First-principles data

Formula, Symmetry, Case, Functional, Remark, Result
rhombohedral LiIrF6, "R-3, rhombohedral", -, DFT-r2SCAN, -, density of states N(E) averaged over approximately E_F ± 0.4 eV 0.423 states/eV per atom; electron spin polarization in an energy window around E_F -99.67 %; largest local magnetic moment (spin contribution) 1.040 μB
MnAl, Pm-3m, -, optB86b-vdW, -, density of states N(E) averaged over approximately E_F ± 0.4 eV 1.171 states/eV per atom; electron spin polarization in an energy window around E_F -56.45 %
MnFe2CuTe4, P-42m, -, DFT-PBEsol, not the ground state, formation energy from the elements 0.07 eV atom⁻¹
Hf4TiS10, P-3m1, "neutral S interstitial, 45-atom cell, from the pure elements", r2SCAN+D3(BJ), -, defect formation enthalpy ΔH_f 1.54 eV
orthorhombic indium(III) tungstate, "Pbcn, orthorhombic", -, r2SCAN+D3(BJ), -, formation energy from the elements -2.16 eV atom⁻¹
cubic Laves phase PuIr2, -, "La_Pu, site fraction 1/8", DFT-PBEsol, -, lattice parameter along the a axis 7.500 Å; average nearest-neighbor distance at the 16-coordinate dopant site 3.187 Å; ΔV_atom/V_atom 0.882 %
monoclinic RhBi4, "C2/m, monoclinic", "V_Rh^×, 30 atoms per supercell", DFT-r2SCAN, -, average outward displacement of the defect's nearest neighbors 0.037 Å; displacement d_max of the most displaced host atom 0.142 Å
LiHoSe2, R-3m, -, DFT-r2SCAN, -, calculated E_gap 0.95 eV
tetragonal LaRu2GeP, "I4mm, tetragonal", "(100) slab, 8.3 Å slab", SG4, -, workfunction 3.94 eV
monoclinic Pb4S3Se, "P2_1/m, monoclinic", "(010) slab, 6.3 Å slab", DFT-PBEsol, -, E_surf 0.53 J/m²
orthorhombic LaZn2GaAl, "Imm2, orthorhombic", "(100) slab, 10.5 Å slab", DFT-PBEsol, -, E_surf 1.35 J/m²
LaLuO3, C2/m, -, DFT-r2SCAN, doubtful: the cell and its end members may not have kept one structure, ΔH_mix relative to Lu2O3 (P-3m1) and La2O3 (P-3m1) 45.95 meV atom⁻¹
Nb2ZnAl3, P63/mmc, "Li substituting for Zn, 1 in 6", DFT-PBEsol, -, substitution energy E_sub 0.14 eV
trigonal LaPt2B, "P3_212, trigonal", "Ba_La, site fraction 1/9", PET-OMAD-S (machine-learned potential), -, substitution energy E_sub 1.67 eV
Ruddlesden-Popper Ba2ZrO4, "I4/mmm, tetragonal", "Sn_Zr, site fraction 1/5", DFT-HSE06, -, calculated largest energy gap near the Fermi level 4.966 eV; calculated E_LUMO − E_HOMO 4.966 eV
hexagonal TiMoAlN, "P6_3mc, hexagonal", "vanadium at the Mo position, site fraction 1/8", r2SCAN+D3(BJ)-ATM+SOC, -, substitution energy E_sub -1.26 eV
orthorhombic Pd2Al, "Pnma, orthorhombic", "Cd_Al, site fraction 1/8", MS-B86bl, -, density of states N(E) averaged over approximately E_F ± 0.4 eV 0.359 states/eV per atom
SnPS3, -, "Tl_Sn in a sheet, 16.7% Tl substitution", DFT-PBEsol, doubtful, M_tot per cell 0.478 μB; largest local magnetic moment (spin contribution) 0.048 μB
WC-type tantalum(III) nitride, -, "(11-20) slab, 7.3 Å slab", DFT-PBEsol, -, E_surf 3.45 J/m²
orthorhombic ZrIrGa2, "Cmcm, orthorhombic", "(001) slab, 12.8 Å slab", DFT-PBEsol, -, workfunction 4.31 eV
triclinic Cd3Hg2ZnTe6, "P1, triclinic", "Bi_Te (site 6 of 6), site fraction 1/18", DFT-r2SCAN, -, substitution energy E_sub 1.99 eV
tetragonal RhPt2Zn, "I4/mmm, tetragonal", -, DFT-r2SCAN, -, density of states N(E) averaged over approximately E_F ± 0.2 eV 0.649 states/eV per atom; mean magnitude of the group velocity on the Fermi surface 3.433 10⁵ m/s; electron spin polarization in an energy window around E_F 27.95 %; largest local magnetic moment (spin contribution) 0.736 μB
YPdAuIn, F-43m, -, DFT-r2SCAN, -, lattice parameter along the a axis 6.852 Å; crystallographic density D_x 10.47 g/cm^3; nearest-neighbor distance averaged over all atoms 2.967 Å; minimum nearest-neighbour distance 2.967 Å
trigonal BaMoSbO6, "P312, trigonal", "O_i^×, 27-atom supercell, referenced to the pure elements", DFT-r2SCAN, -, defect formation enthalpy ΔH_f -0.68 eV